DFT results

According to HSEsol, Sn on In's site next to Zn on Ga's site in InGaZnO4 [P2/m] (with its cations ordered, in its lowest form at each charge) (remark: not checked against measurements) has a defect relaxation volume in charge state +1 at EF = E_VBM of 3.2 Å^3 and a relaxation volume for q = +1, EF at the CBM of 6.9 Å^3. According to DFT-PBEsol, a nearest-neighbor V_Sn–W_Sn pair in rutile SnO2 [P4_2/mnm, tetragonal] (minimum-energy geometry along the jump path) (remark: not checked against measurements) has a lowest principal value of the defect elastic dipole, q = -2, Fermi energy at the valence-band maximum (expansion positive) of -1.7 eV, an intermediate principal value of the elastic dipole tensor (positive = expansive) for charge state -2, Fermi level at the VBM of 2.7 eV and an elastic dipole tensor, max. principal value (q = -2, EF at VBM, > 0 for expansion) of 6.5 eV. At the RPBE on rescaled r²SCAN geometries level, a freestanding (001) thin film (t = 0.78 nm) of MoSi2 [I4/mmm, tetragonal] (6-atomic-layer slab, both surfaces Si-terminated, unrelaxed spacing of 1.29 Å to the subsurface Mo layer, ordered N adlayer (9.7 atoms/nm²) on the top surface, T = 300 K, transport along [110]) (remark: not checked against measurements; for the clean film: very sensitive to the Fermi level) shows a ballistic conductance normalized to the clean-film value in the same crystallographic direction of 1.75. According to transition-state theory on r²SCAN+rVV10, the reaction MoO2Cl2 → MoO2Cl* + Cl* at a full inhibitor layer of bis(dimethylamino)dimethylsilane (bound by SiMe2(NMe2)2 → SiC6H17N2* + ½ H2; 2.0 per nm²) on Mo(110) (clean surface) (1.54 nm² supercell, gas pressure 10 Pa) (remark: not checked against measurements; from a constrained structure, not a true saddle; the adsorbed precursor is ionized, so this holds only at about one per cell; the inhibitors move aside, over an unknown barrier; the top may be a constrained point on the way into the layer; with estimated vibrations) has an Arrhenius Ea of the reaction from the adsorbed state at 400 °C of 0.10 eV, a log10 of the attempt frequency for reaction from the adsorbed state in s⁻¹ at 400 °C of 11.8 and a lg(k/s⁻¹) for the reaction starting from the adsorbed state, 400 °C of 11.1.